Crystal & Space group & Method & Theoretical G0W0 band gap without excitonic effects [eV] \\
\hline
alpha-LiAlO2 & R-3m & G0W0 from r2SCAN, before the exciton & 10.10 \\